HSE06 gives HgPb<sub>3</sub>S<sub>4</sub> (space group P4/mmm) an electronic density of states near the Fermi level (within about 0.2 eV) of 0.021 states/eV per atom, a Voigt–Reuss–Hill shear modulus of 28.07 GPa, a Young's modulus (Voigt–Reuss–Hill average) of 71.89 GPa, a single-crystal elastic constant C11 of 86.55 GPa, a single-crystal elastic constant C12 of 45.86 GPa and a single-crystal elastic constant C13 of 24.86 GPa.
LDA predicts that ZnAu<sub>2</sub>Sc<sub>3</sub> (space group P4/mmm) has an electronic density of states near the Fermi level (within about 0.2 eV) of 0.823 states/eV per atom.
HSEsol predicts that CuMoNbTi (space group F-43m) has an electronic density of states near the Fermi level (within about 0.2 eV) of 0.740 states/eV per atom and a mean Fermi speed of 4.216 10⁵ m/s.
PBEsol+SOC gives CaTiPt2Al (space group I-4m2) an electronic density of states near the Fermi level (within about 0.2 eV) of 0.843 states/eV per atom.
TM gives rock salt titanium carbide (space group Fm-3m) an electronic density of states near the Fermi level (within about 0.2 eV) of 0.142 states/eV per atom.
r2SCAN+rVV10 gives Al<sub>4</sub>TiAg<sub>3</sub> (space group P4/mmm) (fixed Ag<sub>3</sub>CoAl<sub>4</sub> cell) an electronic density of states near the Fermi level (within about 0.2 eV) of 0.255 states/eV per atom.
HISS+SOC gives ZrTaSeTe3 (space group P3m1) (+1% biaxial strain in the (0001) plane) an electronic density of states near the Fermi level (within about 0.2 eV) of 0.398 states/eV per atom.
HSE06 gives CuBa<sub>2</sub>Si (space group R3m) an electronic density of states near the Fermi level (within about 0.2 eV) of 0.340 states/eV per atom, a mean Fermi speed of 4.176 10⁵ m/s, a Voigt–Reuss–Hill shear modulus of 7.07 GPa, a Young's modulus (Voigt–Reuss–Hill average) of 18.55 GPa, a single-crystal elastic constant C11 of 51.32 GPa and a single-crystal elastic constant C12 of 10.97 GPa.